ScInN2 (P4/mmm), (110) surface, 11.4 Å film | SCAN (remark: doubtful: it includes the strain energy of another functional's geometry) | surface energy: 1.1 J/m2